- (0001) surface of β-Si<sub>3</sub>N<sub>4</sub> bearing 6.0 NH<sub>2</sub> and 6.0 NH per square nanometer, band of the symmetric N-H stretch of NH2 bonded to Hf (one mode per cell) at the reacting site before the step N-Hf(NH2)(NEtMe)2* + NH3 → N-Hf(NH2)2(NEtMe)* + HNEtMe (earlier: Hf(NEtMe)4 binds at N-H and loses NEtMe as HNEtMe, then NH3 replaces the grafted group's NEtMe with NH2, releasing HNEtMe), slab model with a cell area of 1.5 nm²: r2SCAN+rVV10 mean length of the stretching bonds 1.014 Å, Cartesian force constant between the bond's two atoms (along the bond) 41.2 eV/Å²
- otherwise H-saturated Si(110) surface, band of the symmetric C-H stretch of CH3 bonded to Si (one mode per cell) at the reacting site after the step SiH3CH3(g) → SiH3* + CH3* (at two bonded surface atoms (bare Si and bare Si)), slab model with a cell area of 1.3 nm²: GGA-PBEsol (remark: the product may have lower forms) mean length of the stretching bonds 1.103 Å